Calculations on Ga4TeSe2S (space group P3m1) (P3m1 order with 0% unlike pairs) with LDA (remark: doubtful: it includes the strain energy of another functional's geometry) yield a ΔE relative to the P3m1 ordered structure (25% unlike pairs) of 0.540 meV per atom.